* bare β-Si3N4(0001), surface Si atom (bonded to 3 N, and to F of the adsorbate; 0.2 Å below the adsorbate-free surface's top heavy atom) beside reacted hexafluorobutadiene (split into C2F3 (on N and Si), C2F2 (on N and Si) and F (on Si)), coverage 0.67 per nm²: r²SCAN ΔSCF on r²SCAN+rVV10 geometries (remark: its lab check passed, but had no case like this; the surface is metastable, as it has a lower form; other products may be lower) Si 2p3/2 core-level binding energy (CLBE, from the surface's pre-adsorption vacuum level, aligned to one measured peak) 107.87 eV, Si 2p3/2 binding energy shift relative to the substrate peak 1.06 eV, initial-state contribution to the Si 2p3/2 core-level shift relative to the substrate peak 0.72 eV, final-state term of ΔEB(Si 2p3/2) relative to the substrate peak 0.34 eV